When Si on Ga's site in In7GaO12 (space group C2/c) (in the growth that favours it most) is calculated with r²SCAN with HSE06 band edges, the defect formation energy of the +1 charge state for EF at the valence band edge is -1.73 eV and the defect formation energy of the 0 charge state for EF at the valence band edge is 0.90 eV.
We ran r2SCAN meta-GGA on a neutral missing Ni atom in Ba2NiCuP2 (space group P-6m2) (Ni-rich regime) and found that its formation energy E_f is 0.2 eV.
When a (101)-oriented SrSc2S4 surface (space group Pnma) (terminated by S over ScS, S and S, from the bulk band edges) is calculated with HSE06 hybrid DFT, the electron affinity is 4.5 eV.
When a H interstitial in SrYF5 (space group C2/c) is calculated with DD-RSH-CAM, the ε(1+/1−) − Ev is 9.03 eV and the Ec − ε(1+/1−) is 4.15 eV.
We ran r2SCAN meta-GGA on a (221)-oriented cubic perovskite LaCuO3 surface (terminated by half a layer of CuO2 over LaO) and found that its filled surface-state position with respect to the VB maximum is 0.10 eV and its average surface stress (fxx + fyy)/2 (positive in tension) is 0.7 N/m.
When the vacancy–Cl complex (v_Te–Cl_Te) in zinc telluride is calculated with r2SCAN meta-GGA (remark: v_Te can rearrange into a lower defect), the pairing energy (Cl_Te^{1+} + v_Te^{2+} → (Cl_Te-v_Te)^{3+}, energy cost of separating the pair) is -0.49 eV.
When a neutral missing As atom in CaMn2As2 (space group P-3m1) (As-rich regime) is calculated with r2SCAN meta-GGA, the formation energy E_f is 4.1 eV.
We ran r²SCAN with HSE06 band edges on Cr on Zn's site in CuZn2InSe4 (space group I-42m) and found that its emission bandwidth at room temperature for electron capture by a center of charge +1 is 0.22 eV.